DFT results

When a Ga atom (bonded to 4 O; to 5 O without the defect; 2.22 Å from the defect) at an O vacancy (charge 0; the missing O was bonded to 3 In and 1 Ga; nearest metals In at 2.2 Å, Ga at 2.2 Å, In at 2.4 Å, In at 2.8 Å and In at 3.0 Å) in low-density amorphous structure of InGaZnO$_4$ at 5.53 grams per cubic centimetre is calculated with HSE06 on r2SCAN geometries (remark: such values missed their lab check; a learned potential made the glass), the ⁷¹Ga QCC (C_Q) is 13.1 MHz.